Computed values

compound, symmetry, theory, formation enthalpy [eV per atom]
K₂CrS₂, "Ibam, no. 72", GGA-PBE, -0.89